DFT results

## PbCdMnF₆ (P3̄1c)
HSE06 results
calculated least direct gap: 4.25 eV
calculated band gap with spin-orbit coupling: 3.75 eV

## Ca2IrZn7 (P-4m2)
r²SCAN results
states at the Fermi level: 0.36 per eV per atom